Simulation summary

compound	space group	functional	absorption cross section per unit volume of a small sphere in water from 400 to 700 nm [μm²/μm³]	absorption cross section per unit volume of a small sphere in water from 700 to 1350 nm [μm²/μm³]
MgIr4B3	Pmmm	DFT (r2SCAN)	12	8.0
Sr2Pt4Si3Sb	P-4m2	DFT (r2SCAN)	28	5.0
Ni4Pt	I4/m	DFT (r2SCAN)	13	3.2
Zr5Al11	P4mm	DFT (r2SCAN)	11	4.4
Au5Ga2Sn2	C2/m	DFT (r2SCAN)	15	2.9
Ca2Pd4SnSb3	P-4m2	DFT (r2SCAN)	30	5.8
SrRh6Ge3Si	P-6m2	DFT (r2SCAN)	15	4.7
Ni2As3	R-3c	DFT (r2SCAN)	11	3.7
1T-NiTe2	P-3m1	r²SCAN+rVV10	21	3.9
Y2Rh5Zn2Ga	P4/mbm	DFT (r2SCAN)	19	5.3
Hf4ZnGa11	P4mm	DFT (r2SCAN)	8.3	3.6
hexagonal MnPtGa	P63/mmc	DFT (r2SCAN)	21	6.9
CrMnB4	Immm	DFT (r2SCAN)	13	5.8
CaYNi2As2	P-3m1	DFT (r2SCAN)	25	8.7
SrRu2Ge2	Fddd	DFT (r2SCAN)	16	6.9
Y4GeAs3	Pm-3m	DFT (r2SCAN)	15	11
Mg2In6Bi	C2/m	DFT (r2SCAN)	4.6	1.3
LaMgZnGa2	I-4m2	DFT (r2SCAN)	14	5.1
La2Ru3Al	P63/mmc	DFT (r2SCAN)	13	3.6
Sr2ZnGa4Al3	P-4m2	DFT (r2SCAN)	10	5.5
Cu2AuSi	Pnma	DFT (r2SCAN)	13	5.9
La3C2Br3	C2221	r²SCAN+rVV10	19	6.1
PdAgAu2	P4/mmm	DFT (r2SCAN)	21	5.6
Co2HfGa	P4/mmm	DFT (r2SCAN)	8.9	5.1
Co2AlGe2	P-3m1	DFT (r2SCAN)	15	6.1
WMo8	I4/mmm	DFT (r2SCAN)	8.9	4.7
Ca4Pt3Au	P4/mmm	DFT (r2SCAN)	28	4.0
CoRuAl2	P4/mmm	DFT (r2SCAN)	18	8.4
BaRu2Sn2B	P4/mmm	DFT (r2SCAN)	14	5.4
YbSeO4	Cmcm	DFT (r2SCAN)	1.5	12
NbPdGa2	P4/mmm	DFT (r2SCAN)	14	5.2
ordered Hf0.5Zr0.5ZnGa	P-3m1	DFT (r2SCAN)	12	4.8